Calculated properties

Formula & Space group & Case & Functional & Remark & Result \\
\hline
ZrGeO4 & I-4m2 & - & SevenNet-l3i5 (machine-learned potential) & - & VRH shear modulus G 49.94 GPa; VRH Young's modulus 135.9 GPa; C11 264.4 GPa; C12 90.47 GPa; C13 128.5 GPa; C33 234.7 GPa \\
AuGaTe2 & I-42d, #122 & on the lattice of AgGaTe2 & r2SCAN & without LO-TO splitting & highest phonon wavenumber at q = 0 (without LO–TO splitting) 190 1/cm \\
ordered Ge0.5Si2.5N4 & F-43m, #216 & +1.6% uniaxial strain along [111] & GAM & - & average volume per atom 8.7 Å3/atom \\
AgGaSrZn2 & I4mm, #107 & - & r2SCAN & - & calculated density 6.269 g/cm3; average nearest-neighbor distance 2.732 Å; unit-cell parameter a 4.418 Å; lattice parameter c 10.75 Å; avg. NN distance at the Ag site (5 neighbors) 2.649 Å \\
Cl4Cs2Mg & I4/mmm, #139 & on the lattice of Cs2CdCl4 & HSE06+BSE & - & lowest direct exciton binding energy 0.993 eV; lowest optically allowed excitonic transition energy 5.059 eV; n(589 nm) with excitonic effects 1.762 \\
Pb4MgTeSe4 & I4/m & on the lattice of Pb4CdTeSe4 & r2SCAN & - & average nearest-neighbor distance 2.897 Å; avg. NN distance at the Mg site (6 neighbors) 2.913 Å \\
H4LaY & P4/nmm, #129 & 2 + 2 superlattice & vdW-DF-C09 & - & average volume per atom 13.0 Å3/atom \\
FeSc5Se6 & P-31m, #162 & - & PET-OMat-S (machine-learned potential) & not the ground state & VRH shear modulus G 36.25 GPa; VRH Young's modulus 93.42 GPa; C11 101.9 GPa; C12 41.48 GPa; C13 66.15 GPa; C33 132.2 GPa \\